With r²SCAN, we obtain for hexagonal In3MgZr5 (P63/mcm) a Zr 4d PDOS at EF (states/eV/Zr atom) of 1.13, an In 5s PDOS at EF (states/eV/In atom) of 0.014 and an In 5p PDOS at EF (states/eV/In atom) of 0.17.

Calculations on monoclinic Au4BiGa (C2/m) with r²SCAN yield an Au 5d PDOS at EF (states/eV/Au atom) of 0.081, a Ga 4s PDOS at EF (states/eV/Ga atom) of 0.11, a Ga 4p PDOS at EF (states/eV/Ga atom) of 0.35, a Bi 6s PDOS at EF (states/eV/Bi atom) of 0.020 and a Bi 6p PDOS at EF (states/eV/Bi atom) of 0.49.

With r²SCAN, we obtain for tetragonal In4Pd (P4/mmm) a Pd 4d PDOS at EF (states/eV/Pd atom) of 0.17, an In 5s PDOS at EF (states/eV/In atom) of 0.068 and an In 5p PDOS at EF (states/eV/In atom) of 0.39.

With r²SCAN, we obtain for monoclinic Ba3Ga2Ni4 (C2/m) a Ba 5d PDOS at EF (states/eV/Ba atom) of 0.53, a Ni 3d PDOS at EF (states/eV/Ni atom) of 0.51, a Ga 4s PDOS at EF (states/eV/Ga atom) of 0.051 and a Ga 4p PDOS at EF (states/eV/Ga atom) of 0.64.

With r²SCAN, we obtain for SrNiCuGa (R3m) a Sr 4d PDOS at EF (states/eV/Sr atom) of 0.34, a Ni 3d PDOS at EF (states/eV/Ni atom) of 0.55, a Cu 3d PDOS at EF (states/eV/Cu atom) of 0.11, a Ga 4s PDOS at EF (states/eV/Ga atom) of 0.034 and a Ga 4p PDOS at EF (states/eV/Ga atom) of 0.62.

Calculations on cubic AuHfPdSc (F-43m) with r²SCAN yield a Sc 3d PDOS at EF (states/eV/Sc atom) of 0.85, a Hf 5d PDOS at EF (states/eV/Hf atom) of 1.18, a Pd 4d PDOS at EF (states/eV/Pd atom) of 0.22 and an Au 5d PDOS at EF (states/eV/Au atom) of 0.12.

With r²SCAN, we obtain for Sr4MgIn2 (R-3m) a Sr 4d PDOS at EF (states/eV/Sr atom) of 0.52, an In 5s PDOS at EF (states/eV/In atom) of 0.006 and an In 5p PDOS at EF (states/eV/In atom) of 1.60.

With r²SCAN, we obtain for tetragonal Ag2AuZn (I4/mmm) an Ag 4d PDOS at EF (states/eV/Ag atom) of 0.042, an Au 5d PDOS at EF (states/eV/Au atom) of 0.068 and a Zn 3d PDOS at EF (states/eV/Zn atom) of 0.006.

With r²SCAN, we obtain for orthorhombic In2Pt2RuSnY3 (Amm2) an Y 4d PDOS at EF (states/eV/Y atom) of 0.75, a Ru 4d PDOS at EF (states/eV/Ru atom) of 0.83, a Pt 5d PDOS at EF (states/eV/Pt atom) of 0.15, an In 5s PDOS at EF (states/eV/In atom) of 0.024, an In 5p PDOS at EF (states/eV/In atom) of 0.56 and a Sn 5s PDOS at EF (states/eV/Sn atom) of 0.024.

With r²SCAN, we obtain for hexagonal Al3C8V12 (P63/mcm) a V 3d PDOS at EF (states/eV/V atom) of 0.81, an Al 3p PDOS at EF (states/eV/Al atom) of 0.077 and a C 2p PDOS at EF (states/eV/C atom) of 0.037.

Calculations on monoclinic Ag5Se7Sn2 (C2) with r2SCAN+rVV10 yield an Ag 4d PDOS at EF (states/eV/Ag atom) of 0.31, a Sn 5s PDOS at EF (states/eV/Sn atom) of 0.008, a Sn 5p PDOS at EF (states/eV/Sn atom) of 0.036 and a Se 4p PDOS at EF (states/eV/Se atom) of 0.60.

Calculations on tetragonal Ir4RuSc5 (P4/mmm) with r²SCAN yield a Sc 3d PDOS at EF (states/eV/Sc atom) of 0.14, a Ru 4d PDOS at EF (states/eV/Ru atom) of 0.19 and an Ir 5d PDOS at EF (states/eV/Ir atom) of 0.11.

Calculations on trigonal ordered Zr0.5Ti1.5CSb (P3m1) with r²SCAN yield a Zr 4d PDOS at EF (states/eV/Zr atom) of 0.59, a Ti 3d PDOS at EF (states/eV/Ti atom) of 1.02, a C 2p PDOS at EF (states/eV/C atom) of 0.082, a Sb 5s PDOS at EF (states/eV/Sb atom) of 0.024 and a Sb 5p PDOS at EF (states/eV/Sb atom) of 0.55.

Calculations on orthorhombic CoSc8Sn2 (Immm) with r²SCAN yield a Sc 3d PDOS at EF (states/eV/Sc atom) of 0.98, a Co 3d PDOS at EF (states/eV/Co atom) of 0.44, a Sn 5s PDOS at EF (states/eV/Sn atom) of 0.009 and a Sn 5p PDOS at EF (states/eV/Sn atom) of 0.14.

Calculations on ZrTi2N4 (Cmcm) with r²SCAN yield a Zr 4d PDOS at EF (states/eV/Zr atom) of 0.031, a Ti 3d PDOS at EF (states/eV/Ti atom) of 0.053 and a N 2p PDOS at EF (states/eV/N atom) of 0.070.

Calculations on monoclinic Ni4PtV (P21/m) with r²SCAN yield a V 3d PDOS at EF (states/eV/V atom) of 0.96, a Ni 3d PDOS at EF (states/eV/Ni atom) of 0.88 and a Pt 5d PDOS at EF (states/eV/Pt atom) of 0.50.